Crystal; System; Method; Remark; Lasting energy change of the relaxed slab holding the Cl and whatever left it, at rest, relative to the untouched slab and the free projectile [eV]
fluorinated (1̄11)-oriented surface of monoclinic-phase HfO₂ with fluorine at 18.3 atoms per square nanometre; one impact of a neutral 25 eV Cl atom, incident along the normal, aimed at a point 0.1 Å from the highest Hf atom, on a line that passes 0.54 Å from F 1.8 Å above the top and 0.10 Å from Hf at the top, slab at 0 K; DFT-r2SCAN; "not checked against measurements; one trajectory, not a mean"; 2.78